First-principles data

crystal; symmetry; case; functional; remark; result
beta-Ga2O3; C2/m; S on O's site next to interstitial Li; HSE06; S_O–Li_i(+5) may not be converged; net spin moment (charge +5) 0 μB
MnAl12(110) surface; No. 204; top layer Al, then 2 Al; r2SCAN; -; moment within spheres of topmost atoms (Mn) 2.45 μB